Ba2La2Al8H [#25], NM calculation; r2SCAN; mass per unit volume 3.75 g cm⁻³; cohesive energy per atom 3.71 eV atom⁻¹; total density of states (TDOS) at EF 0.332 per eV per atom
Np3Sn5Si2 [#65]; r2SCAN; mass per unit volume 9.24 g cm⁻³; cohesive energy per atom 4.23 eV atom⁻¹; total density of states (TDOS) at EF 0.53 per eV per atom
RhPbP [#129]; r2SCAN; mass per unit volume 9.46 g cm⁻³; energy relative to competing phases 210 meV per atom; cohesive energy per atom 4.20 eV atom⁻¹; total density of states (TDOS) at EF 0.58 per eV per atom
ThOF2 [#194]; r2SCAN; mass per unit volume 9.14 g cm⁻³; energy relative to competing phases -3 meV per atom; cohesive energy per atom 6.98 eV atom⁻¹; vs experiment: ThOF2 (phase not stated): density = 9.1 g/cm³